{"compound": "WVO4", "space_group": "Imm2", "method": "r2SCAN meta-GGA", "remark": "doubtful", "V/N [Å³ per atom]": 17.8}
{"compound": "ordered Hg0.25Mg0.75Se", "space_group": "P-43m, cubic", "method": "GGA-PBEsol", "total (electronic + ionic) dielectric constant": 9.9}